Simulation summary

Crystal  System  Method  Result
transition state in the aqueous cleavage of the Sn-O bond of Sn(OH)3-OSn(OH)3 (a cluster model of SnO2) by acid hydrolysis with H3O⁺  2 further explicit waters, etchant at 1 mol/L, hydrolysis; at this point: Sn-O breaks  ωB97M-V/SMD//B3LYP-D4  bond order (Wiberg) of the Sn–O linkage to the departing fragment 0.07; intrinsic atomic orbital partial charge on the central tin atom 2.01 e; IAO charge on the leaving O -0.89 e
the first intermediate in the aqueous cleavage of the Sn-O bond of Sn(OH)3-OZn(OH)(H2O)2 (a cluster model of an oxide of In, Ga, Zn or Sn, such as IGZO or ITO) by HF2⁻  3 further explicit waters, etchant at 1 mol/L, a path on which the metal first binds the new group; at this point: with the bond whole and a new group other than water on the metal  ωB97M-V/SMD//B3LYP-D4  bond order (Wiberg) of the Sn–O linkage to the departing fragment 0.39; intrinsic atomic orbital partial charge on the central tin atom 1.96 e; IAO charge on the leaving O -0.97 e; Sn-F WBO (newly formed bond) 0.43
transition state in the aqueous cleavage of the Sn-O bond of Sn(OH)3-OIn(OH)2(H2O) (a cluster model of an oxide of In, Ga, Zn or Sn, such as IGZO or ITO) by water  3 further explicit waters, in pure water, hydrolysis; at this point: Sn-O breaks  ωB97M-V/SMD//B3LYP-D4  bond order (Wiberg) of the Sn–O linkage to the departing fragment 0.04; intrinsic atomic orbital partial charge on the central tin atom 1.95 e; IAO charge on the leaving O -0.93 e
first intermediate in the aqueous cleavage of the Sn-O bond of Sn(OH)3-OSi(OH)3 (a cluster model of a silicate of Sn) by H2O2 (keeping its O-O bond)  3 further explicit waters, etchant at 1 mol/L, a path on which the metal first binds the new group; at this point: with the bond whole and a new group other than water on the metal  ωB97M-V/SMD//B3LYP-D4  bond order (Wiberg) of the Sn–O linkage to the departing fragment 0.54; intrinsic atomic orbital partial charge on the central tin atom 1.95 e; IAO charge on the leaving O -1.05 e
the fourth transition state in the aqueous cleavage of the Sn-O bond of Sn(CH3)(OH)2-OSn(OH)2CH3 (a cluster model of a tin-oxo resist) by oxalic acid  3 further explicit waters, etchant at 1 mol/L, a path on which the metal first binds the new group; at this point: Sn-O breaks  ωB97M-V/SMD//B3LYP-D4  bond order (Wiberg) of the Sn–O linkage to the departing fragment 0.05; intrinsic atomic orbital partial charge on the central tin atom 1.82 e; IAO charge on the leaving O -0.93 e
the first transition state in the aqueous cleavage of the Sn-O bond of Sn(OH)3-OSn(OH)2CH3 (a cluster model of a tin-oxo resist) by F⁻  3 further explicit waters, etchant at 1 mol/L, a path on which the metal first binds the new group; at this point: Sn-F forms and H transfer  ωB97M-V/SMD//B3LYP-D4  bond order (Wiberg) of the Sn–O linkage to the departing fragment 0.43; intrinsic atomic orbital partial charge on the central tin atom 1.96 e; IAO charge on the leaving O -0.87 e; Wiberg bond order of the Sn–F bond being formed 0.04
the third transition state in the aqueous cleavage of the Sn-O bond of Sn(OH)3-OSn(OH)3 (a cluster model of SnO2) by H2O2 (keeping its O-O bond)  3 further explicit waters, etchant at 1 mol/L, a path on which the metal first binds the new group; at this point: Sn-O breaks  ωB97M-V/SMD//B3LYP-D4  bond order (Wiberg) of the Sn–O linkage to the departing fragment 0.05; intrinsic atomic orbital partial charge on the central tin atom 1.95 e; IAO charge on the leaving O -0.87 e
transition state 3 of the Sn(OH)₃-OSn(OH)₃ + HF₂⁻ reaction in water (Sn–O scission pathway, cluster model of SnO₂)  1 further explicit water, etchant at 1 mol/L, a path on which the metal first binds the new group; at this point: Sn-F forms and H transfer  ωB97M-V/SMD//B3LYP-D4  bond order (Wiberg) of the Sn–O linkage to the departing fragment 0.38; intrinsic atomic orbital partial charge on the central tin atom 1.99 e; IAO charge on the leaving O -0.86 e; Wiberg bond order of the Sn–F bond being formed 0.06
first intermediate in the aqueous cleavage of the Sn-O bond of Sn(OH)3-OSn(OH)3 (a cluster model of SnO2) by oxalic acid  3 further explicit waters, etchant at 1 mol/L, a path on which the metal first binds the new group; at this point: with the bond whole and a new group other than water on the metal  ωB97M-V/SMD//B3LYP-D4  bond order (Wiberg) of the Sn–O linkage to the departing fragment 0.56; intrinsic atomic orbital partial charge on the central tin atom 1.97 e; IAO charge on the leaving O -0.98 e
second transition state in the aqueous cleavage of the Sn-O bond of Sn(OH)3-OSi(OH)3 (a cluster model of a silicate of Sn) by H3PO4  3 further explicit waters, etchant at 1 mol/L, a path on which the metal first binds the new group; at this point: 2 H transfers  ωB97M-V/SMD//B3LYP-D4  bond order (Wiberg) of the Sn–O linkage to the departing fragment 0.37; intrinsic atomic orbital partial charge on the central tin atom 1.97 e; IAO charge on the leaving O -0.94 e
first transition state in the aqueous cleavage of the Sn-O bond of Sn(OH)3-OGa(OH)2(H2O) (a cluster model of an oxide of In, Ga, Zn or Sn, such as IGZO or ITO) by H2O2 (keeping its O-O bond)  3 further explicit waters, etchant at 1 mol/L, a path on which the metal first binds the new group; at this point: Sn-O forms  ωB97M-V/SMD//B3LYP-D4  bond order (Wiberg) of the Sn–O linkage to the departing fragment 0.75; intrinsic atomic orbital partial charge on the central tin atom 1.97 e; IAO charge on the leaving O -1.01 e; Wiberg bond order of the Sn–O bond being formed 0.05
second intermediate in the aqueous cleavage of the Sn-O bond of Sn(OH)3-OSn(OH)3 (a cluster model of SnO2) by H2O2 (keeping its O-O bond)  3 further explicit waters, etchant at 1 mol/L, a path on which the metal first binds the new group; at this point: with the bond whole and a new group other than water on the metal  ωB97M-V/SMD//B3LYP-D4  bond order (Wiberg) of the Sn–O linkage to the departing fragment 0.43; intrinsic atomic orbital partial charge on the central tin atom 1.95 e; IAO charge on the leaving O -0.86 e